Calculated properties

Sr₂La₃Nb₃O₁₄ (C2) was studied in Meep, on r2SCAN with the gap of HSE06, where its polarization extinction ratio (PER) of the wire grid at 193 nm equals 51.4 dB.
Within Meep, on r2SCAN with the gap of HSE06, DyBi₂O₄Cl (P4/mmm) is found to have a polarization extinction ratio (PER) of the wire grid at 193 nm of 40.1 dB and a 193 nm transmittance as a wire-grid polarizer of 17 %.